DFT results

1. rutile MgF2 (P42/mnm, no. 136), Cu interstitial defect: DD-RSH-CAM nearest-neighbour Cu–F distance, charge state +3 1.79 Å, nearest-neighbour Cu–F distance, charge state +2 1.83 Å, nearest-neighbour Cu–F distance, charge state +1 1.94 Å, nearest-neighbour Cu–F distance, charge state -1 2.38 Å